Simulation summary

DFT-HSE06 gives As2 Re1 Rh1 Te2 (space group Pc, no. 7) a calculated Eg^dir of 1.08 eV and a calculated band gap including spin-orbit coupling of 0.52 eV.
r²SCAN+rVV10 gives Br2 Cl6 I3 Sb1 (space group P-1, no. 2) a calculated Eg^dir of 1.34 eV.
DFT-HSE06 gives Li2CeBr6 (space group C2/m) a calculated Eg^dir of 2.27 eV.
DFT-HSE06 predicts that Cl3 I2 Nb1 (space group Pmmn, no. 59) has a calculated Eg^dir of 2.49 eV.